First-principles data

Os<sub>2</sub>VAl in Fm-3m, cubic was studied in DFT-r2SCAN, where its modulus of elasticity in shear equals 163 GPa and its Young modulus equals 413 GPa.

Within DFT-r2SCAN, MnCoPtSn in F-43m, cubic is found to have a total magnetic moment per atom of 1.50 μ_B/atom.

Al<sub>2</sub>PI<sub>3</sub> in I-42d, tetragonal was studied in DFT-r2SCAN, where its formation energy per atom equals -0.70 eV per atom.

Pb3ZnTi4O12 in R3 was studied in G0W0 with spin-orbit coupling, where its calculated bandgap equals 3.76 eV.

Within r2SCAN+rVV10, Se<sub>5</sub>S in P1, triclinic is found to have a total magnetic moment per atom of 0.00 μ_B/atom.

Within DFT-HSE06, SrZrN<sub>2</sub> in R-3m, rhombohedral is found to have a calculated smallest valence-to-conduction band separation at the same k-point of 1.73 eV and a calculated E<sub>g</sub> (with SOC) of 1.15 eV.

Within r2SCAN+rVV10, W<sub>10</sub>Se<sub>19</sub> in Imm2, orthorhombic is found to have an atomic volume of 21.3 Å³/atom.

Within r2SCAN+U ΔSCF, scaled to measurement, Sr2LaAlO5 in C2 is found to have an estimated energy of the first Ce³⁺ 4f–5d absorption band of 2.73 eV.

K<sub>2</sub>Sc<sub>6</sub>Se<sub>9</sub> in P-31m, trigonal was studied in DFT-r2SCAN, where its formation energy per atom equals -1.90 eV per atom.

Within DFT-r2SCAN, Th7Ge2Si11 in Pm is found to have an atomic volume of 21.3 Å³/atom.

Pt<sub>3</sub>CuSn<sub>4</sub> (10-13) in P-3m1, trigonal was studied in DFT-r2SCAN, where its vacuum work function equals 4.60 eV.

Within DFT-r2SCAN, CsSc<sub>6</sub>Fe<sub>2</sub>Os<sub>2</sub>Te<sub>2</sub> in P4/mmm, tetragonal (remark: the magnetic order is undecided) is found to have a site magnetic moment (max.) of 2.53 μB, a saturation magnetic polarisation J<sub>s</sub> of 0.00 T, an absolute value of the spin polarization at E<sub>F</sub> of 0.00 % and an energy advantage of parallel spin alignment over the best alternative arrangement of -1 meV per magnetic atom.

Within DFT-r2SCAN, Ni<sub>4</sub>GaP (011) in Pmc2<sub>1</sub>, orthorhombic (spin-unpolarized) is found to have a surface energy per unit area of 1.67 J m-2.

Within DFT-r2SCAN, Zr3AlO in Cmcm is found to have a modulus of elasticity in shear of 82 GPa and a Young modulus of 207 GPa.

Mn<sub>8</sub>Co<sub>13</sub>Sb<sub>8</sub> in F-43m, cubic was studied in DFT-r2SCAN, where its incompressibility equals 149 GPa.

Within DFT (LDA), Ni<sub>3</sub>Ga<sub>2</sub>Sb in P6/mmm, hexagonal is found to have an incompressibility of 155 GPa.